Simulation summary

Task: estimate the r2SCAN + transition-state theory with r2SCAN vibrations result for V_Al on the Al-terminated (001) surface of Os2Al3-type Ru2Al3 (lowest-energy termination, no surface reconstruction) (remark: this method missed its lab check on pure metals' adatoms; uses lower magnetic states in which it wasn't relaxed).
Answer: log10 of the defect diffusion coefficient in cm²/s at 300 °C -15.3, log10 of the surface mass-transport diffusivity δD (cm³/s) at 100 °C, stoichiometric crystal -54.9, log10 of the surface mass-transport diffusivity δD (cm³/s) at 300 °C, stoichiometric crystal -38.9 and log10 of the surface mass-transport diffusivity δD (cm³/s) at 400 °C, stoichiometric crystal -34.4

Q: What does r2SCAN ΔSCF on r2SCAN+rVV10 geometries give for a C atom (in C2H5Zn; bonded to 3 H and C) of the adsorbed product of the step ZnEt2 → ZnEt* + Et* on bare Ru(0001) (coverage 0.99 per nm²) (remark: not checked against measurements; the product may have lower forms; a charge-transfer final state, so the main line may lie higher)?
A: The ΔBE (C 1s, adsorbate-free surface WF added) vs. C bonded to 3 H and C in DEZn gas is -1.21 eV and the final-state (screening) part of the C 1s shift (relative to C bonded to 3 H and C in gaseous ZnEt2, after adding the adsorbate-free surface's work function) is -1.74 eV.

Task: estimate the PBEsol result for the band of the Ge-H stretch of GeH bonded to three Ge (2 modes per cell) at the reacting site after the step SiH2Cl2(g) → SiHCl2* + H* (at two bonded surface atoms (bare Ge and bare Ge)) on Ge(110) surface with all other sites capped by H (lateral cell size 1.4 nm²) (remark: not checked against measurements; the product may have lower forms).
Answer: IR intensity per cell from the dynamic dipole normal to the surface 16 km/mol

Q: What does HSE06 give for Al at Hf's lattice site in an m-HfO2(010) stack between Pt(111) electrodes (in the m-HfO2 dielectric, 3.1 Å from the terminating plane of the electrode at interface 1, first shell of 7 O, density per area 9.4×10¹³ cm⁻²) (remark: one site in one model; the defect moves or rebonds away from this site; run without spin; a hybrid's energy for a metal is a doubtful reference; not checked against measurements)?
A: The formation enthalpy at the electrode's Fermi energy, relative to fcc Al and hcp Hf metals is 2.14 eV.

Q: What does ωB97M-V/SMD//B3LYP-D4 give for the first transition state in the aqueous cleavage of the Ge-O bond of Ge(OH)3-OH by F⁻ (3 further explicit waters, etchant at 1 mol/L, associative path; at this point: Ge-F forms)?
A: The Wiberg bond index of the Ge–O bond to the leaving group is 0.73, the IAO charge on the central Ge atom is 1.75 e, the IAO charge on the leaving O is -0.90 e and the Ge-F WBO (bond being formed) is 0.12.

Task: estimate the r²SCAN result for an isolated 1.04 nm thick (100) slab of ruthenium aluminide (Pm-3m) (7 atomic layers thick, Al-terminated top and bottom, top side covered with 5.6 ordered H adatoms per nm², current in the [010] direction at 300 K) (remark: not checked against measurements).
Answer: ballistic conductance normalised to width 10.3 G₀/nm, Sharvin conductance per unit cross section G_Sh/A 0.765 ×10¹⁵ S/m², ballistic conductance per unit area relative to bulk 0.604, conductivity ratio σ/σ_bulk assuming equal, constant relaxation times 0.512 and G_bal/G_bal,clean along the same crystal direction 1.01

Task: estimate the PBEsol at r2SCAN's lattice result for C on O's site next to Zn on Ga's site in β-Ga2O3 (C2/m) (charge +3, at a 4-fold site of Ga and a 3-fold site of O, C1 symmetry, local vibrational mode: the 2nd highest of 3) (remark: its lab check passed, but had no case like this).
Answer: mode frequency (harmonic) 1355 cm⁻¹

Q: What does a collision-limit estimate on PBE0-D3(BJ) give for the gas-phase reaction B(NH2)2(NMe2) → B(NH2)2 + NMe2 (remark: not checked against measurements)?
A: The log10 of an upper bound on the high-pressure rate constant in s⁻¹ at 200 °C is -29.9, the log10 of an upper bound on the high-pressure rate constant in s⁻¹ at 300 °C is -21.4 and the log10 of an upper bound on the high-pressure rate constant in s⁻¹ at 400 °C is -15.3.

Q: What does scalar-relativistic Hartree-Fock give for an isolated system of one neutral magnesium atom and one neutral thallium atom (lowest state found, impact parameter b = 0, vs. E_cm) (remark: not checked against measurements; lacks spin-orbit coupling, which matters here)?
A: The r_min at 1 eV is 2.372 angstrom, the r_min at 3 eV is 2.061 angstrom, the r_min at 10 eV is 1.673 angstrom, the r_min at 30 eV is 1.358 angstrom, the r_min at 100 eV is 1.059 angstrom and the r_min at 300 eV is 0.807 angstrom.

Task: estimate the LAK on r2SCAN geometries result for an O atom (bonded to 4 In at 2.09 to 2.29 Å) in amorphous mixed oxide of indium, gallium and zinc in the atomic proportions 10:1:1 (defect-free quenched configuration #2) (remark: such values missed their lab check; a learned potential made the glass).
Answer: nuclear quadrupole coupling constant C_Q of ¹⁷O -2.71 MHz

Q: What does r2SCAN ΔSCF give for an In atom (with a share of the trapped electrons; neighbours O at 2.06, 2.13, 2.29 and 2.40 Å; nearest metal In at 2.76 Å; 2.03 Å from the defect) at an O vacancy (charge 0; the missing O was bonded to 4 In; nearest metals In at 2.0 Å, In at 2.1 Å, In at 2.5 Å, In at 2.5 Å and Ga at 3.5 Å) in underdense amorphous InGaZnO4 of density 5.53 g/cm³ (remark: not checked against measurements; a learned potential made the glass)?
A: The indium 3d core-level binding energy minus its mean value in the film without defects is -0.33 eV.

Q: What does PBEsol ΔSCF on r2SCAN+rVV10 geometries give for a C atom (bonded to H and 2 O) of intact adsorbed HCOOH on dried a-SiO2 with strained, exposed Si atoms and 1.4 free OH groups per nm² (at a coverage of 0.69/nm²) (remark: not checked against measurements; one small patch, and a learned potential made the glass; the surface is metastable, as it has a lower form; at best metastable, as a reacted form is lower; less sure, as electrons probably drifted into a level that the hole pulls down)?
A: The C 1s core-level binding energy shift ΔE_B referenced to C coordinated by H and 2 O in the free HCOOH molecule is 0.55 eV.